First-principles data

[HSE06] Co₅Nb(100) surface [Cmmm], film thickness 7.1 Å: density of states within about 0.2 eV of the Fermi level = 0.327 states/eV per atom, spin polarisation near the Fermi level = 33.43 %, largest spin moment on one atom = 2.205 μB
[r²SCAN+rVV10] MnNb₄Ta₃(110) surface [P4/mmm], film thickness 11.3 Å: density of states within about 0.2 eV of the Fermi level = 1.100 states/eV per atom
[LDA] Sc2InSe [R-3m], (11-20) surface, 7.3 Å film: density of states within about 0.2 eV of the Fermi level = 0.915 states/eV per atom
[optB88-vdW] PtRu₆Ta₅(010) surface [Immm], film thickness 10.2 Å: density of states within about 0.2 eV of the Fermi level = 0.597 states/eV per atom
[r2SCAN] AlCu₄Zn₄ [I4/mmm]: density of states within about 0.2 eV of the Fermi level = 0.217 states/eV per atom
[PBEsol] Ga₃Mg₂Ni, (010)-cut slab, film thickness ~8 Å, plane indexed on the ordered lattice, Cd replacing the outermost Mg atoms (remark: doubtful): density of states within about 0.2 eV of the Fermi level = 0.397 states/eV per atom
[rev-vdW-DF2] BiGePt₂(010) surface [Pbcm], film thickness 10.9 Å: density of states within about 0.2 eV of the Fermi level = 0.494 states/eV per atom
[AM05] Cu₂NiSr(11-20) surface [R3m], film thickness 8.2 Å: density of states within about 0.2 eV of the Fermi level = 0.458 states/eV per atom
[r2SCAN] TiWO3 [C2/m]: density of states within about 0.2 eV of the Fermi level = 0.566 states/eV per atom
[HSE06] ScHfRhZn [P4mm], (110) surface, 4.6 Å film: density of states within about 0.2 eV of the Fermi level = 0.668 states/eV per atom
[BEEF-vdW] Ni₂RhSc₃(110) surface [P4/mmm], film thickness 8.9 Å: density of states within about 0.2 eV of the Fermi level = 0.631 states/eV per atom
[PBEsol] CoPt₅(10-10) surface [P-62m], film thickness 8.2 Å: density of states within about 0.2 eV of the Fermi level = 1.495 states/eV per atom, spin polarisation near the Fermi level = -17.77 %, largest spin moment on one atom = 2.124 μB
[PBEsol] AlCu₂Hf [P6₃/mmc]: density of states within about 0.2 eV of the Fermi level = 0.328 states/eV per atom, shear modulus (Hill average) = 80.41 GPa, Young's modulus (Hill average) = 203.9 GPa, elastic constant C11 = 254.5 GPa, elastic constant C12 = 100.3 GPa, elastic constant C13 = 84.78 GPa
[WC] IrPt₈(110) surface [I4/mmm], film thickness 11.7 Å: density of states within about 0.2 eV of the Fermi level = 1.825 states/eV per atom
[r²SCAN+D3(BJ)+SOC] AuPd₄Sn(110) surface [C2/m], film thickness 14.2 Å: density of states within about 0.2 eV of the Fermi level = 0.429 states/eV per atom
[PBEsol] Sb₂ScY(100) surface [Pmmn], film thickness 8.4 Å: density of states within about 0.2 eV of the Fermi level = 0.325 states/eV per atom
[HSE06] Al₈Ir₂Rh(001) surface [Immm], film thickness 5.7 Å: density of states within about 0.2 eV of the Fermi level = 0.300 states/eV per atom
[r2SCAN] Ba₂BiCu₃O₆(101) surface [P4/mmm], film thickness 11.0 Å: density of states within about 0.2 eV of the Fermi level = 0.396 states/eV per atom
[HLE17] Ag₅BiMg₄ [P4/mmm]: density of states within about 0.2 eV of the Fermi level = 0.336 states/eV per atom
[PBEsol] BiCY₃(100) surface [P4/mbm], film thickness 3.4 Å: density of states within about 0.2 eV of the Fermi level = 1.132 states/eV per atom
[r²SCAN+rVV10] AgPt₄ [I4/m]: density of states within about 0.2 eV of the Fermi level = 1.142 states/eV per atom
[HSE06] MoNiCu [P-6m2], (11-20) surface, 10.2 Å film: density of states within about 0.2 eV of the Fermi level = 0.701 states/eV per atom
[TM] NaS₂Zr(11-20) surface [R-3m], film thickness 3.6 Å: density of states within about 0.2 eV of the Fermi level = 0.996 states/eV per atom
[HISS] SrZn₃(100) surface [Pmmn], film thickness 10.7 Å: density of states within about 0.2 eV of the Fermi level = 0.406 states/eV per atom